compound, lab value, method, bulk modulus B [GPa]
chalcopyrite CdSiP2, bulk modulus = 97 GPa (chalcopyrite), DFT (r2SCAN), 84